DFT results

BeZn3Al4Sb4Te4 in R3m by r2SCAN+rVV10 → volume per atom 28.0 A^3/atom
BaHgZn4 in P6/mmm, no spin by r²SCAN → volume per atom 22.2 A^3/atom
Si16BC14N in Pmm2 by r²SCAN → volume per atom 10.4 A^3/atom
tetragonal Be3Co4Ti in P4/mmm by r²SCAN → volume per atom 9.6 A^3/atom
rhombohedral TiFeBiCaO6 in R3 by r2SCAN+U → volume per atom 12.0 A^3/atom
orthorhombic indium sulfide bromide in Pmmn by HSE06 → volume per atom 30.6 A^3/atom
cubic RhCo3Si8 in Pm-3m by r²SCAN → volume per atom 13.1 A^3/atom
monoclinic Ca2O2F2 in P21/m by r2SCAN+rVV10 → volume per atom 12.6 A^3/atom
tetragonal Al2GeTe in I-42d by r2SCANh → volume per atom 26.6 A^3/atom
cubic Mg24Dy5 in I-43m by r²SCAN → volume per atom 24.4 A^3/atom
In4Se in I4/m by r2SCAN+rVV10 → volume per atom 25.4 A^3/atom
Ti2MoB in Cmcm by r²SCAN → volume per atom 13.3 A^3/atom
orthorhombic Zn2AsP in Pca21 by r²SCAN → volume per atom 18.3 A^3/atom
monoclinic Al6Ga2Sc3Ge in C2/m by r²SCAN → volume per atom 16.9 A^3/atom
rhombohedral TaLiO2 in R3m by HSE06 → volume per atom 9.6 A^3/atom
CrSi2-type niobium digermanide by r²SCAN → volume per atom 16.2 A^3/atom
orthorhombic Zn3Sc8B12 in Imm2 by r²SCAN → volume per atom 11.7 A^3/atom
rhombohedral Sn2CaLi2Te4 in R-3m by r2SCAN+rVV10 → volume per atom 29.3 A^3/atom
monoclinic FeCa9O10 in C2/m by HSE06 → volume per atom 13.4 A^3/atom
Y3MgC in Pm-3m by r²SCAN → volume per atom 24.9 A^3/atom
cubic PdLiH3 in Pm-3m by r²SCAN → volume per atom 8.4 A^3/atom
SrGa4ThN6 in Cm by GGA-PBEsol → volume per atom 13.8 A^3/atom
trigonal Sn2NaCsSb2 in P3m1 by r2SCAN+rVV10 → volume per atom 35.8 A^3/atom
monoclinic AgNa4PO4 in P21/c by r²SCAN → volume per atom 14.9 A^3/atom